First-principles data

- O/Pd/Pd/Pt(111): r2SCAN (VASP, free layers: 2, k points: 24, layers: 4) adsorption energy ΔE_O at θ = 1/4 ML -1.47 eV
- oxygen on a monolayer of Cu on Cu on Ni(111) at +3% strain: r2SCAN (VASP, four layers) adsorption energy ΔE_O at θ = 1/4 ML -1.76 eV, differential adsorption energy of oxygen on going from 1/4 to 1/2 monolayer -0.38 eV, incremental adsorption energy of O from 1/2 to 1 ML coverage 1.07 eV
- O* on the Rh(111)-supported Ir monolayer with +6% applied strain: the mean of r2SCAN and BEEF-vdW adsorption energy ΔE_O at θ = 1/4 ML -2.24 eV, differential adsorption energy of oxygen on going from 1/4 to 1/2 monolayer -1.44 eV, swap energy of the two topmost layers of the oxygen-covered surface -0.24 eV per atom
- oxygen chemisorbed on a one-atom-thick cobalt overlayer on the (111) face of nickel: the mean of r2SCAN and BEEF-vdW adsorption energy ΔE_O at θ = 1/4 ML -2.63 eV, differential adsorption energy of oxygen on going from 1/4 to 1/2 monolayer -1.63 eV, incremental adsorption energy of O from 1/2 to 1 ML coverage -0.96 eV, work function at 1/4 ML relative to the clean surface 0.58 eV, ω_⊥ of adsorbed O at θ = 1/4 ML 487 cm⁻¹, swap energy of the two topmost layers of the oxygen-covered surface 0.064 eV per atom